Calculated properties

## Te3SeO8 in #5
PBEsol results
mean electronic relative permittivity: 5.968
long-wavelength refractive index (mean over directions): 2.443

## Pt4Zn2CdAl in #38
PBEsol results
theoretical band gap: 0.0 eV

## Sc3ZrGe2C2 in #156, Ti(Sc) center (site 1 of 3), 1-in-12 replacement
HSEsol results
density of states within about 0.4 eV of the Fermi level: 0.201 states/eV per atom

## Ta3Nb5Pb in #44
SevenNet-0 (machine-learned potential) results
volume: 19 Å³/atom

## KCu2BiCl6 in #2, neutral V(Cu) center, 30 atoms per supercell
PBEsol+D3 results
net spin moment of the cell: 1 μB
largest spin moment on one atom: 0.164 μB

## RuCuAl4 in #139, neutral V(Al) center, 24 atoms per supercell
HSE06 results
density of states within about 0.4 eV of the Fermi level: 0.357 states/eV per atom

## CaPdAgZn in #160, Li(Pd) center, 1-in-8 replacement
r²SCAN results
density of states within about 0.4 eV of the Fermi level: 0.392 states/eV per atom

## AgAl in Fd-3m, (001) surface, 8.0 Å film
PET-OMat-S (machine-learned potential) results
surface energy: 0.9 J/m2

## VNb4O12 in P1
HSE06 results
remark: doubtful
theoretical widest gap near the Fermi level: 2.974 eV

## Ti2Sn in P63/mmc, W substituting for Sn, 1 in 12
r²SCAN results
density of states within about 0.4 eV of the Fermi level: 0.908 states/eV per atom

## Nb2CoSi2 in #12, Fe(Co) center, 1-in-6 replacement
r2SCAN+rVV10 results
density of states within about 0.4 eV of the Fermi level: 0.519 states/eV per atom

## Ta5MoN6 in #174, neutral V(N) center, pure-element reservoirs, 36-atom supercell
r2SCAN+D3(BJ) results
defect formation energy: 2.8 eV